[DFT-PBEsol] NiCO3 (R-3c), neutral C interstitial, 40-atom cell (remark: not the ground state; doubtful: the cell isn't fully relaxed): net spin magnetisation per cell = 14 μ_B, largest on-site spin moment = 1.568 μ_B
[DFT-r2SCAN] Ca2BN2Cl (Pnma), (001) surface, 13.4 Å film: EA = 2.5 eV
[DFT-HSE06] Al2In2PSb2As (No. 35): mean bond length at the Sb site for 4-fold coordination = 2.708 Å
[DFT-r2SCAN] titanium silicide (TiSi2) (No. 153), substitutional silver on the titanium site, 1 in 9: substitution energy = 3.4 eV
[r2SCAN+D3(BJ)-ATM] Pd6Ba2BAs (No. 166), substitutional fluorine on the boron site, 1 in 4 (remark: doubtful: it includes the strain energy of another functional's geometry): substitution energy = -2.1 eV
[PET-OMAD-S (machine-learned potential)] HgCu2SiSe4 (No. 121), neutral missing mercury atom, 32-atom cell, from the pure elements: formation energy E_f = 0.8 eV
[PET-OMat-S (machine-learned potential)] SrCuAs (P-6m2): Voigt–Reuss–Hill shear modulus = 36.79 GPa, VRH Young's modulus = 90.16 GPa, second-order elastic constant C11 = 128.4 GPa, second-order elastic constant C12 = 30.68 GPa, second-order elastic constant C13 = 24.93 GPa, second-order elastic constant C33 = 85.19 GPa
[DFT-PBEsol] Nb5SiAs2 (I4/mcm): D(E) averaged from about 0.4 eV below to about 0.4 eV above E_F = 0.543 states/eV per atom, Voigt–Reuss–Hill shear modulus = 107.1 GPa, VRH Young's modulus = 273.2 GPa, second-order elastic constant C11 = 377.9 GPa, second-order elastic constant C12 = 143.8 GPa, second-order elastic constant C13 = 127.2 GPa